Simulation summary

GAM predicts that NbMoSe4 in Pmmn has a computed bandgap of 0.00 eV.
r²SCAN gives Ag₃NbS₃Se in R3m an atomic volume of 28.1 Å3/atom.
r²SCAN gives Ge₃Si in P2₁/m ((001) in-plane biaxial strain of +1%) a computed bandgap of 0.20 eV.
MS0 gives Ta₂OsIr₂NiZn₂ in P4̄m2 a computed bandgap of 0.00 eV.